First-principles data

With CCSD(T)//ωB97X-D3(BJ), we obtain for electron-impact cracking of SbOCl2 gas to SbOCl⁺ + Cl + 2e⁻ (remark: not checked against measurements) a thermodynamic threshold (T = 0 K) of 11.66 eV.
Calculations on the reaction SnCl2(AsH3)(g) + e⁻ → SnCl2⁺(g) + AsH3(g) + 2e⁻ with ωB97M-V//ωB97X-D3(BJ) (remark: not checked against measurements) yield a thermodynamic threshold (T = 0 K) of 10.25 eV.
With LDA, we obtain for antipolar o-ZrO2 (Pbca) with 12.5% Bi cation substitution compensated by 3.12% vacancies on the O sublattice (zero stress, one Zr28Bi4O62 special quasirandom structure (SQS)) (remark: not checked against measurements) a shortest axis of the pseudocubic unit cell of 5.040 angstrom, a middle pseudocubic lattice parameter of 5.102 angstrom and a largest of the three pseudocubic cell lengths of 5.245 angstrom.
With r2SCAN on r2SCAN+rVV10 geometries, we obtain for a surface N atom (bonded to H and 2 Si; 0.1 Å below the adsorbate-free surface's top heavy atom) beside reacted HF (split into F (on Si) and H (on N)) on β-Si3N4 (10-10) surface without adsorbates (at a coverage of 0.76/nm²) (remark: other products may be lower) a net Bader charge of the nitrogen atom in the ground state of -1.98 e and a Bader charge on core-ionised N, counting the hole's positive charge of -1.58 e.
Calculations on the gas-phase reaction SnMe(NMe2)3 → SnHMe(NMe2)2 + MeN=CH2 with ωB97M(2)//PBE0-D3(BJ) (remark: not checked against measurements) yield a heat of reaction at 298 K (ΔH, negative if exothermic) of 102.2 kJ mol⁻¹.
With LAK on r2SCAN geometries, we obtain for an O atom (bonded to 1 In, 1 Ga and 1 Zn; 2.86 Å from the defect) at an O vacancy (charge 0; the missing O was bonded to 3 Ga; nearest metals Ga at 1.4 Å, Ga at 1.6 Å, Ga at 3.3 Å, Zn at 3.3 Å and Zn at 3.3 Å) in amorphous In-Ga-Zn oxide (In:Ga:Zn = 1:3:2) (remark: such values missed their lab check; a learned potential made the glass) a C_Q(¹⁷O) of 3.64 MHz.
Calculations on Pb-site W in lead zirconate titanate 50/50 [R3m] (3a site, CN = 9 (O), d_avg = 2.77 Å) with DD-RSH-CAM (remark: a further charge may be stable) yield a most positive stable charge of 4 e and a lowest stable net charge of -4 e.
With r2SCAN on r2SCAN+rVV10 geometries, we obtain for a C atom (in C4F5; bonded to 2 F and C, and to Si of the surface; one of 2 alike) of reacted hexafluorobutadiene (split into C4F5 (on Co and Si) and F (on Si)) on adsorbate-free CoSi2(111) cut to expose an intact Si-Co-Si sandwich layer (at a coverage of 0.91/nm²) (remark: other products may be lower) a net Bader charge of the carbon atom in the ground state of 0.63 e, a Bader charge on core-ionised C, counting the hole's positive charge of -0.04 e, an extra electrons in the adsorbate's Bader volumes with the core hole relative to the ground state (overestimate of charge transfer) of 0.64 and a highest minus lowest initial-state C 1s core-level shift (CLS) among like atoms of 0.09 eV.
With scalar-relativistic r2SCAN, we obtain for an isolated neutral Kr–Sn atom pair (minimum-energy electronic state among those found) an E_HOMO at R = 2.2 Å of -3.82 eV, an E_HOMO at R = 2.4 Å of -3.92 eV, an E_HOMO at R = 2.6 Å of -4.01 eV, an E_HOMO at R = 2.8 Å of -4.10 eV, an E_HOMO at R = 3 Å of -4.18 eV and an E_HOMO at R = 3.25 Å of -4.25 eV.
With rev-vdW-DF2, we obtain for Cp adsorbed on Ru/Si-terminated CsCl-type RuSi(110) a net QTAIM charge on the adsorbate of -0.69 e, a work-function difference between the surface with and without the adsorbate, one adsorbate per 0.97 nm² of -0.82 eV and a largest harmonic frequency of the adsorbed species of 3120 1/cm.
With binary-encounter-Bethe (BEB) theory on Hartree-Fock orbitals with an ωB97M-V threshold, we obtain for gaseous LaOBr (name: bromooxolanthanum) (remark: not checked against measurements; Hartree-Fock's electronic state may differ from DFT's) an electron collisional ionisation rate coefficient in a Maxwellian plasma with kT_e = 2 eV of 5.8e-16 m³/s, an electron collisional ionisation rate coefficient in a Maxwellian plasma with kT_e = 3 eV of 4.1e-15 m³/s, an electron collisional ionisation rate coefficient in a Maxwellian plasma with kT_e = 5 eV of 2.2e-14 m³/s and an electron collisional ionisation rate coefficient in a Maxwellian plasma with kT_e = 10 eV of 9.7e-14 m³/s.
With r2SCAN ΔSCF on r2SCAN+rVV10 geometries, we obtain for a C atom (in C2H6Al; bonded to 2 H and Al, and to Si of the surface) of reacted AlMe3 (split into C2H6Al (on Ni and Si) and CH3 (on Si)) on clean NiSi(010) surface (indexed in Pnma with b as the shortest axis) (at a coverage of 0.89/nm²) (remark: not checked against measurements; the thin slab distorts; the surface is metastable, as it has a lower form; other products may be lower) a ΔBE(C 1s) vs. C bonded to 3 H and Al in AlMe3(g) (adsorbate-free surface work function added) of -2.37 eV, an initial-state part of the C 1s shift (relative to C bonded to 3 H and Al in gaseous AlMe3, after adding the adsorbate-free surface's work function) of 0.67 eV and a final-state (screening) part of the C 1s shift (relative to C bonded to 3 H and Al in gaseous AlMe3, after adding the adsorbate-free surface's work function) of -3.04 eV.
With ωB97X-D3(BJ), we obtain for gas-phase protolytic ligand exchange between Rh(CH2CHCH2)3 and CH3CH(CH3)OH forming Rh(CH3CH(CH3)O)(CH2CHCH2)2 and CH3CHCH2 an entropy change from separated reactants to the transition state on the singlet potential energy surface at 298 K and 1 bar of -201.4 J/(mol K) and a ΔZPE‡ (singlet, relative to separated reactants) of -6.0 kJ mol⁻¹.
With r2SCAN+rVV10, we obtain for the reaction Sb (adatom) + Ge (top layer) → Sb (top layer) + Ge (adatom) (incorporation of an adatom) on clean Si(001)-(2×1) with its surface layer replaced by Ge (2.36 nm² supercell) (remark: not checked against measurements) an energy change on incorporation (negative if favorable) of -0.32 eV.
Calculations on gaseous Ti(OMe) (name: methoxotitanium) with ωB97M-V//ωB97X-D3(BJ) yield a Ti 4s character of the excess-electron orbital in the relaxed anion of 78 %, a residual weight of the relaxed anion's extra-electron orbital after projecting out the occupied free-atom shells of 17 % and a root-mean-square radius of the excess electron's orbital at the optimized anion geometry of 2.7 angstrom.
Calculations on gaseous Fe(CO)2(PH3) (name: dicarbonyl(phosphine)iron) with ωB97M-V//ωB97X-D3(BJ) (remark: not checked against measurements; a ground state's spin is unsure) yield an AEA of 0.76 eV.
With RPBE, we obtain for Cu4 cluster on Ru(0001) (lowest-energy structure found, unreacted with the surface) (remark: the same calculation in r2SCAN+rVV10 missed its lab check) a binding energy per atom relative to isolated adatoms (positive = bound) of 0.16 eV, an energy to remove one atom from the cluster as an isolated adatom of 0.23 eV, an energy per atom relative to the bulk metal of 0.09 eV, a cluster binding energy per atom with respect to atoms in vacuum (> 0 if bound) of 2.95 eV and a dissociation energy into adsorbed 2-atom and 2-atom clusters of 0.38 eV.
Calculations on an N vacancy (in the electrode's outer plane; nearest its centre are O at 0.3 Å, Ti at 1.9 Å and Ti at 2.0 Å) in a stack of monoclinic HfO2(010) slab contacted on both sides by TiN(001), with a surplus of 7.5 O atoms nm⁻² with PBEsol on r2SCAN geometries (remark: atoms' shifts narrowly missed their lab check; one small model of the interface; includes a wider rearrangement of the stack; atoms move off their sites) yield a defect-induced O 1s core-level binding-energy shift without final-state effects, for an individual atom 0.3 Å from the defect centre of 0.45 eV, a defect-induced Ti 2p core-level binding-energy shift without final-state effects, for an individual atom 1.9 Å from the defect centre of 0.22 eV, a defect-induced Ti 2p core-level binding-energy shift without final-state effects, for an individual atom 2.0 Å from the defect centre of 0.10 eV, a defect-induced Ti 2p core-level binding-energy shift without final-state effects, for an individual atom 2.1 Å from the defect centre of 0.00 eV, a defect-induced O 1s core-level binding-energy shift without final-state effects, for an individual atom 2.5 Å from the defect centre of 0.21 eV and a defect-induced N 1s core-level binding-energy shift without final-state effects, for an individual atom 2.6 Å from the defect centre of 0.11 eV.
Calculations on substitutional vanadium in diamond cubic elemental silicon (defect charge -1, spin magnetic moment 2 μB) with r²SCAN yield a V–Si distance to the 4 nearest Si neighbors of 2.43 angstrom and a radial force constant kr between V and each of its 4 nearest Si neighbours of 8.0 eV/Å².
Calculations on the gas-phase reaction HfCl3(NHEt) → HfHCl3 + HN=CHMe with transition-state theory on ωB97M(2)//PBE0-D3(BJ) (remark: not checked against measurements; the saddle lies below the separated products) yield a lg(k∞/s⁻¹) at T = 200 °C of -6.5, a lg(k∞/s⁻¹) at T = 300 °C of -2.7 and a lg(k∞/s⁻¹) at T = 400 °C of -0.4.
With ωB97X-D3(BJ), we obtain for gaseous Ge(OMe)2⁺ (doublet, rearranged, cation of: dimethoxogermanium) a Ge partial atomic charge (Hirshfeld) of 0.70 e and a Hirshfeld spin density on Ge of 0.03.
With r2SCAN+rVV10, we obtain for substitutional Pd on the Se site in freestanding 2H-WSe2 monolayer (remark: a lower bound, as the guest's own compounds aren't counted; not checked against measurements) an energy of formation when neutral, tungsten-rich, taking palladium from its fcc crystal of 1.85 eV and an energy of formation when neutral, selenium-rich, taking palladium from its fcc crystal of 2.66 eV.
Calculations on Tm-doped, O-deficient tetragonal ZrO2 (P42/nmc) with Tm on 18.8% of cation sites and compensating vacancies on 4.69% of O sites (zero stress, one Zr26Tm6O61 special quasirandom structure (SQS)) with r²SCAN (remark: the same calculation in r2SCAN+rVV10 missed its lab check; the tetragonal cell is distorted, and is tetragonal only on average; nearer to cubic than to tetragonal) yield a direction-averaged clamped-strain static permittivity of 31.3, a lowest principal static dielectric constant at constant strain of 28.6, an ε2^S (static, ε1^S ≤ ε2^S ≤ ε3^S, principal values) of 30.5 and an ε_max^S (static, largest principal value) of 34.6.
With r2SCAN+rVV10, we obtain for the 180° domain wall parallel to (10-10) in Al0.926Y0.037B0.037N (wurtzite, P6_3mc) (inversion domain boundary of zigzag IDB* type, one randomly generated alloy arrangement with 216 sites) (remark: not checked against measurements) a DW energy of 234 mJ/m² and a mean Eb for domain wall motion by one step, wall kept flat of 524 mJ/m².